When ErZrMn₄Si₄ in P4/mmm (gap: HSE06) is calculated with Meep, on r2SCAN, the mask's difference in best focus between two pitches is 5.4 nm and the contrast of the mask's dense lines is 96.6 %.